Computed values

Task: estimate the detailed balance with unit sticking on rev-vdW-DF2 result for adsorbed CH₂CHNCH₂ on Al-terminated Ni₂Al₃(101̄1) (remark: this method missed its lab check on binding energies).
Answer: log10 of the desorption rate constant in s⁻¹ (200 °C) -14.9, log10 of the desorption rate constant in s⁻¹ (300 °C) -9.0 and log10 of the desorption rate constant in s⁻¹ (400 °C) -4.9